First-principles data

We ran r2SCAN+rVV10 on rescaled r2SCAN geometries on vacancy-trapped sulfur in cubic Ta (Im-3m) (remark: not checked against measurements) and found that its log10 of the vacancies per host atom needed to trap half of the S (100 °C) is -37.4, its log10 of the vacancies per host atom needed to trap half of the S (400 °C) is -21.3 and its log10 of the vacancies per host atom needed to trap half of the S (800 °C) is -13.8.